{"formula": "Mg3LaY2Ag3", "sg": "Amm2", "xc": "r²SCAN", "mean bond length at the Y site for 11-fold coordination [angstrom]": 3.295}